1. trigonal Ca3PdGa3Ge2 [P31m]: DFT (r2SCAN) density of states within about 0.4 eV of the Fermi level 0.332 states/eV per atom
2. Ba3SeO6 [R-3], Cs substituting for Ba (6-fold site), 1 in 9: SevenNet-0+D3(BJ) (machine-learned potential) substitution energy 3.80 eV
3. Fe2AlGe [Fm-3m], Co substituting for Fe, 1 in 16: DFT (PBEsol) lattice constant a 5.654 Å, mean distance from the doped site to its 8 nearest neighbours 2.460 Å, change in volume per atom -0.043 %
4. tetragonal Zr3Fe [P4/mmm], zinc-on-iron substitution (Zn_Fe), 1/8 substitution: MACE-MPA-0 (machine-learned potential) substitution energy -0.18 eV
5. tetragonal MgZr2Sn [I4/mmm], neutral zirconium-on-magnesium antisite (Zr_Mg), supercell of 36 atoms: DFT (PBEsol) density of states within about 0.4 eV of the Fermi level 0.690 states/eV per atom
6. monoclinic RhPd3Ge4 [Pm], neutral rhodium vacancy (V_Rh), 32-atom supercell, referenced to the pure elements: DFT (PBEsol) defect formation energy 1.84 eV
7. monoclinic MnFeSi2 [P2_1]: PET-OMat-S (machine-learned potential) volume 11.2 Å³ per atom
8. WRh7 [Fm-3m], neutral Rh-on-W antisite, 32-atom cell: hybrid DFT (HSE06) density of states within about 0.4 eV of the Fermi level 0.720 states/eV per atom
9. tetragonal BaVNiP2(100) [I-4m2], 3.9 Å thick film: DFT (PBEsol) largest spin moment on one atom 0.977 μB
10. tetragonal magnesium indium selenide [I-4], mercury-on-indium substitution (Hg_In) (site 1 of 2), 1/10 substitution: DFT (r2SCAN) (remark: doubtful: the moment doesn't fit the electron count, so bands are partly filled on this k-mesh) net spin moment of the cell 0.783 μB, largest spin moment on one atom 0.086 μB
11. Zn4SSe2Te [Amm2], Hg substituting for Zn (next to 2 Se and 2 Te), 1 in 16: DFT (r2SCAN) substitution energy 1.44 eV
12. monoclinic Co7Ge3(100) [C2/m], 12.0 Å thick film: PBEsol+DMFT largest lasting moment of a d shell in the paramagnet 0.931 μB, largest instantaneous moment of a d shell 1.629 μB, mass enhancement of the quasiparticles 2.109
13. tetragonal La2Ir3NiP4 [P-4m2], neutral iridium vacancy (V_Ir) (5-fold site), 40-atom supercell, referenced to the pure elements: OFR2 (remark: doubtful: it includes the strain energy of another functional's geometry) defect formation energy 1.79 eV
14. tetragonal MnAgZn(110) [P4/nmm], 7.9 Å thick film: DFT (r2SCAN) density of states within about 0.2 eV of the Fermi level 0.780 states/eV per atom
15. CuO [P42/mmc], Mo substituting for Cu, 1 in 16: r2SCAN+rVV10 density of states within about 0.4 eV of the Fermi level 0.207 states/eV per atom, spin polarisation near the Fermi level 8.51 %, largest spin moment on one atom 1.362 μB
16. WIr2Ga, (110) film, about 10 Å thick, with Sn for the outermost Ga: DFT-LDA density of states within about 0.2 eV of the Fermi level 0.601 states/eV per atom